First-principles data

C18H10F4 (P-1) by r2SCAN+rVV10 -> formation energy -0.25 eV/atom